First-principles data

Within DFT (PBEsol), La3Fe6Si2Ge (space group C2/m) (remark: doubtful: it relaxed to a cell whose proportions differ from the given one's by over 8%) is found to have a density of states within about 0.4 eV of the Fermi level of 0.830 states/eV per atom, a spin polarisation near the Fermi level of -6.78 %, a shear modulus (Hill average) of 45.43 GPa, a Young's modulus (Hill average) of 119.7 GPa, a highest zone-centre vibration of the computed cell of 413.6 cm⁻¹ and a largest spin moment on one atom of 1.372 μB.
Within N12, Cd3HgS2Te2 (space group P3m1) (+2% uniaxial strain along [0001], other dimensions held) (remark: without LO-TO splitting) is found to have a highest zone-center phonon of 265 cm-1.
ScRuRhGa (space group F-43m) was studied in r2SCAN meta-GGA, where its lowest optical phonon at the zone centre (negative if imaginary) equals 173.2 cm⁻¹.
In experiments on CaGe2Zn2 (I4/mmm), a = 4.21, c = 10.85 Å (ThCr2Si2 type). Within r2SCAN meta-GGA, CaGe2Zn2 (space group I4/mmm) (remark: doubtful: two programs disagree under PBEsol) is found to have a lattice constant c of 10.60 Å.
GeSiC (space group Cm) was studied in GAM, where its volume equals 14.4 Å³/atom.
Within r2SCAN meta-GGA, SrCaIr4Ge4 (space group Cmmm) (ε_biax = +1.5% in the (001) plane) (remark: without LO-TO splitting) is found to have a highest zone-center phonon of 248 cm-1.
AlPS4 (space group I-4) (ε_biax = -3% in the (001) plane) was studied in r2SCAN meta-GGA, where its strain normal to the (001) plane equals 3.386 %.
Within DFT (PBEsol), Fr2RbH3 (space group I4/mmm) (-3% biaxial strain in the (100) plane, other dimensions held) is found to have a lowest optical phonon at the zone centre (negative if imaginary) of 22.88 cm⁻¹, a mean electronic relative permittivity of 3.729 and a long-wavelength refractive index (mean over directions) of 1.931.
Na3In3SeS5 (space group P31m) (at 2 GPa) was studied in r2SCAN meta-GGA, where its theoretical band gap equals 2.37 eV.
Within SevenNet-0 (machine-learned potential), TiSiC2 (space group Pmc21) is found to have a formation energy of -0.25 eV/atom.
CaY2Ru (space group P4/mmm) was studied in HSE06 hybrid DFT, where its lowest optical phonon at the zone centre (negative if imaginary) equals 75.97 cm⁻¹.
Within r2SCAN meta-GGA, Rb2SnCl2Br4 (space group C2/m) is found to have a volume of 33.0 Å³/atom.
MgHfN2 (space group R-3m) (on the lattice of MgTiN2) was studied in MGGAC, where its theoretical band gap equals 1.34 eV.
CuIn2 (space group P4/mmm) was studied in r2SCAN meta-GGA, where its density of states within about 0.2 eV of the Fermi level equals 0.332 states/eV per atom, its mean Fermi velocity equals 11.97 10⁵ m/s, its Drude plasma energy (mean over directions) equals 8.363 eV, its Drude plasma energy (in the basal plane) equals 7.962 eV, its Drude plasma energy (along c) equals 9.113 eV and its resistivity times mean free path, ρλ (mean over directions) equals 9.459 10⁻¹⁶ Ω m².
Within WC, RbMoTeO6 (space group P312) is found to have a density of states within about 0.2 eV of the Fermi level of 0.208 states/eV per atom.
InAlAsSb (space group P-4m2) was studied in M08-HX, where its theoretical band gap equals 2.92 eV.